First-principles data

compound & symmetry & system & method & atomic volume [Å^3/atom] \\
\hline
GaAlCs2C4O12 & P-1 & - & PBEsol & 13.3 \\
Al3In3As4P2 & Cm & at 0.5 GPa & PET-MAD-S 1.6 (machine-learned potential) & 24.5 \\
Pb3ZrTi2O9 & P4/mmm & at 6 GPa & PBEsol & 12.4 \\
In11Ti5 & P4mm & - & OFR2 & 20.1 \\
Co4Pd3Pt & I4/mmm & - & PET-OMat-S (machine-learned potential) & 13.3 \\
TlTe2 & C2/m & - & r2SCAN & 35.1 \\
Mo2InGaO8 & Imm2 & - & PBEsol & 11.3 \\
Ni2PdPt2Fe5 & P4/mmm & -2.4% biaxial strain in the (100) plane & MACE-MPA-0 (machine-learned potential) & 12.8 \\
Ag2Pd2Ba3 & Immm & - & PET-OMat-S (machine-learned potential) & 31.4 \\
Hg2MgS3 & Cm & Imm2 order & PBEsol & 24.4 \\
ordered Mg0.5Cd0.5S & P3m1 & +1% biaxial strain in the (10-10) plane & HSE06 & 24.3 \\
Sc4PdAu2Ga & R-3m & - & PBEsol & 18.4 \\